Calculated properties

diffusion of the pair of substitutional Ru and a vacancy on Al sites along the (112)[1-10] symmetric tilt grain boundary in θ-CuAl2 was studied in RPBE (remark: not checked against measurements; the defect's lowest form includes an antisite, and might come apart), where its defect segregation energy with respect to bulk CuAl2 (negative = bound) equals -2.51 eV.